Simulation summary

Calculations on 4-atom Re cluster on α-cristobalite SiO₂(101) with 4.9 F per 100 Å² (lowest heaped or upright form) with r2SCAN+rVV10 yield a shortest Re-Re bond length in the cluster of 2.24 Å, a shortest bond length to surface O of 2.23 Å, a cluster net charge from Bader analysis of 0.15 e, a Hirshfeld-partitioned net spin moment on the supported cluster of 1.9 μ_B and an adhesion energy relative to the free cluster frozen in its supported geometry (positive = bound) of 0.92 eV.
With r2SCAN+rVV10, we obtain for the GaAs(110)-supported Re_4 cluster (bare support) (lowest flat-lying form) (remark: may include a change of the surface itself; the flat form isn't level) a shortest Re-Re bond length in the cluster of 2.32 Å, a shortest bond length to surface Ga of 2.52 Å, a cluster net charge from Bader analysis of 0.78 e, a Hirshfeld-partitioned net spin moment on the supported cluster of 0.0 μ_B and an adhesion energy relative to the free cluster frozen in its supported geometry (positive = bound) of 10.69 eV.